Computed values

compound	system	theory	remark	result
low-density non-crystalline InGaZnO4 (mass density 5.53 g/cm³)	In atom (bonded to 6 O; 3.60 Å from the defect) at an O vacancy holding two H (charge 0; as two H on metals; the missing O was bonded to 3 In and 1 Ga; nearest metals Ga at 1.9 Å, In at 2.3 Å, In at 2.4 Å, In at 2.8 Å and In at 3.6 Å)	DFT (r2SCAN)	not checked against measurements; a learned potential made the glass; includes a lasting rearrangement of the glass; with the core hole its sign may differ	In 1s BE shift (initial state only) vs. mean In BE of the defect-free film -0.02 eV; initial-state In 1s core-level shift (CLS) from the same atom's binding energy in the pristine structure 0.09 eV
a-SiO2 slab with 4.1 surface OH per nm²	HfCl4 adsorbed on a full inhibitor layer of butanoic acid (bound by nPrCOOH + OH* → C4H7O2* + H2O; 3.4 per nm²), less one molecule per cell,, 1.45 nm² surface unit cell	HSE06-D3(BJ)//r2SCAN+rVV10	not checked against measurements; one patch of a glass that a learned potential made; the slab has a lower form	adsorption energy for molecular (undissociated) adsorption, negative if favourable -1.74 eV
m-HfO2	pair made of a Zr atom occupying a Hf lattice site and the O vacancy, charge state +2, at the O site coordinated by 3 Hf at 2.04–2.14 Å	DFT (r2SCAN)	-	Bader charge on a single O atom at 3.0 Å from the defect centre -1.32 e; mean Bader charge on 2 O atoms at 3.1 Å from the defect centre -1.32 e; Bader charge of one O atom 3.2 Å from the defect center (lower value of the 2 types at that distance) -1.37 e; net Bader charge of one oxygen atom located 3.2 Å from the center of the defect, for the higher-valued of 2 kinds of site there -1.30 e; Bader charge on a single Hf atom at 3.3 Å from the defect centre 2.61 e; Bader charge on a single O atom at 3.3 Å from the defect centre -1.35 e
O-precovered Ru(0001) (0.25 ML, hcp sites, 2×2)	C atom (bonded to H and 2 C; one of 4 alike) of intact adsorbed benzotriazole, at a coverage of 0.99/nm²	r2SCAN+rVV10	-	r(C-H) 1.08 Å; length of the shortest carbon–carbon bond 1.38 Å; largest bonded C–C distance 1.39 Å; vertical distance above the highest heavy atom of the adsorbate-free surface 2.7 Å
Mo(PF2)(PF3)3(a) → Mo(PF2)(PF3)2(a) + PF3(a) on the molybdenum (110) surface	-	harmonic transition-state theory on r2SCAN+rVV10//rev-vdW-DF2	the same calculation in rev-vdW-DF2 missed its lab check on barriers; no saddle, as the path falls straight to the products	200 °C forward rate constant, log10(k/s⁻¹) 9.1; 300 °C forward rate constant, log10(k/s⁻¹) 9.9; 400 °C forward rate constant, log10(k/s⁻¹) 10.4; log10(k_rev/s⁻¹) at 300 °C, per site at unit coverages 6.7